DFT results

At the r²SCAN+rVV10 level, monoclinic Rb2H2Se [#15] shows an average partial charge on rubidium by Bader partitioning of 0.77 e, an average partial charge on hydrogen by Bader partitioning of -0.03 e and an average partial charge on selenium by Bader partitioning of -1.49 e.